[r²SCAN] Ga₁₁O₁₅N in #1: ΔHf = -1.9 eV atom⁻¹
[r²SCAN] Ca₃Mg₇Ir₄ in #12: ΔHf = -0.3 eV atom⁻¹
[r²SCAN] Be₂V₂O₇ in #15: ΔHf = -2.6 eV atom⁻¹
[r²SCAN] RhCu in #166: ΔHf = 0.1 eV atom⁻¹
[r²SCAN+rVV10] RbAc₂AlS₅ in #140: ΔHf = -2.1 eV atom⁻¹
[r²SCAN] ZrTiCr2Fe2 in Cm: ΔHf = 0.0 eV atom⁻¹
[r²SCAN] PrNi₂As₂ in #129: ΔHf = -0.9 eV atom⁻¹
[r²SCAN] MgAg₆In₂ in #136: ΔHf = -0.1 eV atom⁻¹
[r²SCAN+rVV10] Na₂HPO₃·5H₂O in #31: ΔHf = -1.4 eV atom⁻¹; vs measured: formation enthalpy -684.2 kcal/mol for Na2HPO3(H2O)5 (298 K)
[r²SCAN] Ba₂CuZnO₄ in #123: ΔHf = -2.0 eV atom⁻¹
[r²SCAN] Zr₃C₂P in #194: ΔHf = -1.2 eV atom⁻¹
[r²SCAN+rVV10] BaSr₂MnS₄ in #63: ΔHf = -2.1 eV atom⁻¹
[r²SCAN+rVV10] Rb₄OCl in #15: ΔHf = -1.3 eV atom⁻¹
[r²SCAN] Sr₂ZnGe₂ in #12: ΔHf = -0.6 eV atom⁻¹
[r²SCAN+U] CaUGe₂O₇ in #5: ΔHf = -2.7 eV atom⁻¹
[r²SCAN] Y10PtIn3 in P63/mmc: ΔHf = -0.5 eV atom⁻¹
[r²SCAN+rVV10] SrZrBi₃ in #57: ΔHf = -0.6 eV atom⁻¹
[r²SCAN] LaCoP in #194: ΔHf = -1.0 eV atom⁻¹
[r²SCAN] EuAcAl₃O₇ in #4: ΔHf = -3.4 eV atom⁻¹
[r²SCAN+rVV10] PtSn₅Se₄ in #139: ΔHf = -0.4 eV atom⁻¹
[r²SCAN] CaPt₄In in #216: ΔHf = -0.7 eV atom⁻¹
[r²SCAN] Pt₂ZnAl₂ in #127: ΔHf = -0.8 eV atom⁻¹
[r²SCAN+rVV10] Rb₂PdBi₂ in #63: ΔHf = -0.5 eV atom⁻¹
[r²SCAN] Cu₆BeSnS₈ in #216: ΔHf = -0.4 eV atom⁻¹